MnCo<sub>3</sub> (No. 187); MACE-MPA-0 (machine-learned potential); bulk modulus 184 GPa
defect chalcopyrite ZnGa<sub>2</sub>Se<sub>4</sub>; SCAN; hole mass (harmonic mean over directions) 0.307 m_e
Ir3Ru2PtSi3 (Amm2); PET-OMat-S (machine-learned potential); lowest optical phonon at the zone centre (negative if imaginary) 19.16 cm⁻¹
SnGe<sub>3</sub>TeSe<sub>3</sub> (No. 6), +1.6% biaxial strain in the (001) plane; LDA; hole mass (harmonic mean over directions) 0.341 m_e; energy relative to the unstrained cell 3.377 meV/atom; mean in-plane stress, positive in tension 1.351 GPa
BaSrCdAs2 (P3m1); PET-MAD-S 1.6 (machine-learned potential); volume 31 Å³/atom
AgNaBr<sub>2</sub> (No. 166); PBEsol; density 4.944 g/cm³; mean distance to the nearest neighbour 2.876 Å; lattice constant a 4.145 Å; lattice constant c 19.68 Å; mean distance from the Br site to its 6 nearest neighbours 2.902 Å
IrCoSi<sub>4</sub> (No. 166); PBE; density of states within about 0.2 eV of the Fermi level 0.360 states/eV per atom
Ag (No. 166); PBEsol; density of states within about 0.2 eV of the Fermi level 0.277 states/eV per atom; mean Fermi velocity 12.93 10⁵ m/s
hexagonal close-packed Mg, at 1.5 GPa; RPBE; resistivity times mean free path, ρλ (along c) 9.212 10⁻¹⁶ Ω m²
LiAgGeO<sub>3</sub> (No. 25), +1% uniaxial strain along [001]; revPBE; calculated band gap 0.7 eV
Eu<sub>2</sub>NiGa<sub>10</sub> (No. 139); PBE+U; net magnetic moment 0.0 μB/atom
ordered Si<sub>0.5</sub>Ge<sub>0.125</sub>Sn<sub>0.375</sub> (No. 3); PBEsol; volume 25 Å³/atom
GePbC (P3m1); PBEsol; density of states at the Fermi level 0.374 states/eV per atom
In6PAs5 (P3m1), +2.4% biaxial strain in the (0001) plane; LDA; energy relative to the unstrained cell 10.96 meV/atom; mean in-plane stress, positive in tension 2.695 GPa
ordered SnS<sub>0.5</sub>Te<sub>0.5</sub> (No. 123); HSE06 (remark: doubtful: the step to a band edge, which was taken from another method's bands, may not hold here); calculated band gap 0.0 eV
PbSnSbBi (R3m), at 1 GPa; r2SCAN+rVV10; density of states within about 0.2 eV of the Fermi level 0.507 states/eV per atom; mean Fermi velocity 7.423 10⁵ m/s